Simulation summary

Q: What does r²SCAN give for a substitutional Br impurity at the O site (6-fold site) in HfO8Sr6 (Fm-3m) (12.5% Br)?
A: The total magnetization of the cell is 1 μB and the maximum local spin moment is 0.022 μB.